Compound, Space group, Method, Remark, Magnetic moment [μB/atom]
monoclinic LiNiO₆Si₂, "C2/c, monoclinic", r2SCAN+U, -, 0.10
monoclinic FeLiO₆Y₂, "P2₁/c, monoclinic", DFT (PBE), -, 0.00
CsVCl3, P63/mmc, r2SCAN+U+rVV10, -, 0.00
rhombohedral Ge₃O₈Sr₂, "R-3m, rhombohedral", hybrid DFT (HSE06), -, 0.00
triclinic NaO₃Re, "P-1, triclinic", DFT (r2SCAN), -, 0.00
tetragonal C₄Nb₉Zr₅, "P4mm, tetragonal", DFT (r2SCAN), -, 0.00
monoclinic Cl₂MgOPb, "C2/m, monoclinic", DFT (r2SCAN), -, 0.00
monoclinic AlF₄O₂Sb, "P2₁/c, monoclinic", DFT (r2SCAN), -, 0.00
orthorhombic B₂Be₃N₂O₃, "Pmn2₁, orthorhombic", DFT (PBE), -, 0.00
monoclinic CrBr₂ (chromium(II) bromide), "C2/m, monoclinic", DFT (r2SCAN), -, 0.00
tetragonal AsCd, "P4₂/mnm, tetragonal", DFT (r2SCAN), -, 0.00
tetragonal Ir₅Mg₄Tm, "P4/m, tetragonal", DFT (r2SCAN), 4f moments left out, 0.00
rhombohedral CuF₆Tl, "R-3, rhombohedral", r2SCAN+rVV10, -, 0.00
rhombohedral Cs₂Cu₃FTe₂, "R-3m, rhombohedral", DFT (PBE), -, 0.00
hexagonal Be₃N₃Nb, "P-6m2, hexagonal", DFT (r2SCAN), -, 0.00
PbPdF4, I4/mcm, DFT (PBE), -, 0.00
ilmenite-type magnesium titanate, -, r2SCAN+U, -, 0.00
orthorhombic Ge₂PtTb, "Immm, orthorhombic", DFT (r2SCAN), 4f moments left out, 0.00
tetragonal CuOPU, "P4/nmm, tetragonal", DFT (r2SCAN), -, 0.00
Cs2PbSnF6, Fm-3m, DFT (r2SCAN), -, 0.00
RbSrBr3, Pnma, DFT (r2SCAN), -, 0.00
NaPO3, C2/c, DFT (r2SCAN), -, 0.00
orthorhombic HfMnO₃, "Pna2₁, orthorhombic", r2SCAN+U, -, 0.00
tetragonal CuPdPt₂Zn₂, "P4/mmm, tetragonal", DFT (r2SCAN), -, 0.00
orthorhombic IrLaSSe₂, "Pnma, orthorhombic", r2SCAN+rVV10, -, 0.00
monoclinic SSb₂Te₂, "Pm, monoclinic", r2SCAN+rVV10, -, 0.00
B2 NbRu, -, DFT (r2SCAN), -, 0.24
Sr2MnFeO5, I4mm, DFT (r2SCAN), -, 0.00
ReMnSi, Pnma, DFT (r2SCAN), -, 0.00
monoclinic MgNiS₄, "P2₁/c, monoclinic", DFT (r2SCAN), -, 0.00
trigonal AgP₂ScSe₆, "P-31c, trigonal", r2SCAN+D4, -, 0.00
rhombohedral Se₂TlTm, "R-3m, rhombohedral", r2SCAN+rVV10, 4f moments left out, 0.00